When YIn2ScN4 (#12) is calculated with mBJ (remark: doubtful), the me* is 0.79 m₀.
We ran GGA-PBEsol on ZnCaSi2N4 (#82) and found that its me* is 0.34 m₀.
We ran HSE on Zn2Ca2SeS3 (#5) and found that its me* is 0.25 m₀.
We ran HSE on IrBiP (P21/c) and found that its me* is 0.33 m₀.
We ran GLLB-SC on Mg3CdAs8 (C222) and found that its me* is 0.17 m₀.
When LiNa3K4S2Se2 (#42) is calculated with vdW-DF-cx, the me* is 0.28 m₀.
We ran GGA-PBEsol on sodium antimony hexafluoride (#148) and found that its me* is 0.95 m₀.
We ran GGA-PBEsol on ZrPtGe (F-43m) and found that its me* is 1.11 m₀.